Computed values

intermetallic CrMn$_{3}$Ni$_{2}$ in Amm2, orthorhombic | MEAM (force field) (remark: doubtful: the cell and its end members may not have kept one structure) | formation energy referenced to the Amm2 phases of CrNi$_{5}$ and CrMn$_{5}$ -94.99 meV per atom